Simulation summary

triclinic Zr15N16 (space group P-1, #2) by r2SCAN+rVV10 => shear modulus 159 GPa, Young's modulus of elasticity 393 GPa